DFT results

With PBEsol, we obtain for the yttrium scandium nitride Y$_{2}$Sc$_{3}$N$_{5}$ [C2/m] (+3% (100) biaxial strain) an E$_{strained}$ − E$_{unstrained}$ of 27.46 meV/atom and a half-trace of the in-plane stress tensor (compression negative) of 11.34 GPa.
Calculations on GeO$_{6}$SnZn$_{2}$ [R3] (uniaxial strain ε = -1% along [0001]) with SevenNet-0 (machine-learned potential) yield an E$_{strained}$ − E$_{unstrained}$ of 0.554 meV/atom and a stress along the uniaxial loading direction (positive for tension) of -1.600 GPa.
Calculations on α-quartz O$_{2}$Si (-1.5% (0001) biaxial strain) with PBE yield an E$_{strained}$ − E$_{unstrained}$ of 1.569 meV/atom and a half-trace of the in-plane stress tensor (compression negative) of -1.388 GPa.
With PET-OMat-S (machine-learned potential), we obtain for the copper zinc oxide CuZnO$_{2}$ [P$\bar{4}$m2] (+1% (001) biaxial strain) an E$_{strained}$ − E$_{unstrained}$ of 0.255 meV/atom and a half-trace of the in-plane stress tensor (compression negative) of 0.422 GPa.